crystal, space group, system, theory, remark, highest spin magnetic moment among all atomic sites [Bohr magnetons]
Ba2LaRuO6, P-1, "Y substituting for Ba, 1 in 6", r2SCAN, "not the ground state; doubtful: differences from other cells or methods may come from unequal k-meshes, smearings or other settings", 1.714